DFT results

According to hybrid DFT (HSE06), Ca2Ga2SiO6(OH)2 in I-42m, No. 121 has a computed least direct gap of 5.54 eV and a computed band gap with spin-orbit coupling of 5.54 eV. According to r²SCAN+rVV10 shifted to the HSE06 gap, In5P3S3 in Pmm2 has a computed onset above band gap of 0.30 eV, an onset of direct absorption at 10 per μm of 3.20 eV, a direct absorption at 589 nm of 1.3 per μm and an efficiency of an ideal solar cell 0.5 μm thick by direct absorption of 19.7 %. According to DFT (r2SCAN), PuSF in P4/nmm has a reflectance (450 nm) of 19 %, a reflectance (550 nm) of 18 %, a reflectance (633 nm) of 18 % and a reflectance (650 nm) of 17 %. At the r²SCAN+rVV10 level, La4BiTe2S in P2/m, No. 10 shows a states at the Fermi level per eV per atom of its element (S 3p) of 0.034. At the r²SCAN shifted to the HSE06 gap level, Ce4NpS10 in I4/m shows a refractive index at long wavelengths of 3.21, an electronic permittivity of 10.3, a refractive index at 589 nm of 5.22, a birefringence at long wavelengths of 0.003, a birefringence at 589 nm of 0.032 and an onset of direct absorption at 1 per μm of 1.82 eV. According to r²SCAN shifted to the HSE06 gap, Cu3RhF9 in Cc has a refractive index at long wavelengths of 1.71, an electronic permittivity of 2.92, a refractive index at 589 nm of 1.76, a birefringence at long wavelengths of 0.106, a birefringence at 589 nm of 0.130 and a Abbe number of 18. According to r²SCAN+rVV10 shifted to the HSE06 gap, YAlTe3 in Ama2, No. 40 has a computed onset above band gap of 0.45 eV, an onset of direct absorption at 10 per μm of 2.56 eV, a direct absorption at 589 nm of 1.3 per μm and an efficiency of an ideal solar cell 0.5 μm thick by direct absorption of 17.2 %. According to DFT (r2SCAN), RuPt2 in Immm has a states at the Fermi level of 1.24 per eV per atom. According to r²SCAN+rVV10, HgInS in C2/m, No. 12 has a volume of 27.7 Å³/atom. According to hybrid DFT (HSE06), La3AlTe6 in Cmc21, No. 36 has a computed least direct gap of 1.87 eV, a computed band gap with spin-orbit coupling of 1.56 eV and a computed least direct gap with spin-orbit coupling of 1.72 eV. At the DFT (r2SCAN) level, TiSe in P-6m2 shows a states at the Fermi level of 0.17 per eV per atom. According to r²SCAN+U, brownmillerite Sr2Fe2O5 in Pbcm, No. 57 has a mean electron mass of 15.00 m_e. At the r²SCAN+rVV10 level, Rb3GaS3 in C2/m, No. 12 shows a mean Bader charge (Rb) of 0.81 e, a mean Bader charge (Ga) of 1.27 e and a mean Bader charge (S) of -1.23 e. According to r²SCAN+rVV10, C18H14N4OS in P21 has an electron density of states mass of 8.7 m_e, an effective density of conduction states at 300 K of 6.4e+20 per cm³, a distance to the next conduction band of 0.00 eV, a hole mass of 28 m_e, a hole density of states mass of 15 m_e and an effective density of valence states at 300 K of 1.4e+21 per cm³. According to r²SCAN+U+rVV10, C6H18N2O10Te2V2 in P21/c has a hole mass (along b) of 3.6 m_e and a hole mass (along c) of 4.7 m_e. At the DFT (r2SCAN) level, BaAg2SiO4 in I-42m shows a hole mass (in the ab plane) of 0.97 m_e and a hole mass (along c) of 1.8 m_e. At the DFT (r2SCAN) level, Fe2NiPt9 in P4/mmm, No. 123 shows a net moment of 0.90 μB/atom. According to DFT (r2SCAN), Li2Cu2TiS4 in I-42m has an electron density of states mass of 2.7 m_e, an effective density of conduction states at 300 K of 1.1e+20 per cm³, a distance to the next conduction band of 0.09 eV, a hole mass of 1.1 m_e, a hole density of states mass of 3.0 m_e and an effective density of valence states at 300 K of 1.3e+20 per cm³. At the DFT (r2SCAN) level, LuWO4Cl in P-1, No. 2 shows an electrons per atom (filled shells, Lu 5d) of 1.1, a band centre from the valence band top (filled shells, Lu 5d) of -3.21 eV, an electrons per atom (filled shells, Lu 4f) of 14, a band centre from the valence band top (filled shells, Lu 4f) of -2.40 eV, an electrons per atom (filled shells, W 5d) of 3.1 and a band centre from the valence band top (filled shells, W 5d) of -4.49 eV. According to r²SCAN+rVV10, sodium tribromide in Pnma, No. 62 has a mean Bader charge (Na) of 0.89 e and a mean Bader charge (Br) of -0.30 e. Measurements on Rb2CrCl4 (phase not stated) find a density of 2.91 g/cm³. According to r²SCAN+U+rVV10, Rb2CrCl4 in Cmce has an energy above hull of 0.0 meV/atom and a density of 3.02 g/cm³. According to r²SCAN+rVV10, UOSeBr in R3m has an energy of formation of -2.11 eV/atom. At the DFT (r2SCAN) level, rocksaline MgMoN2 shows an electron density of states mass of 3.6 m_e, an effective density of conduction states at 300 K of 1.7e+20 per cm³, a distance to the next conduction band of 0.00 eV, a hole mass of 0.44 m_e, a hole density of states mass of 0.49 m_e and an effective density of valence states at 300 K of 8.7e+18 per cm³. According to r²SCAN+U, CoCrWO6 in P42nm, No. 102 has a nearest neighbours (W–O) of 1.89 Å, a nearest neighbours (Co–O) of 1.91 Å and a nearest neighbours (Cr–O) of 1.95 Å.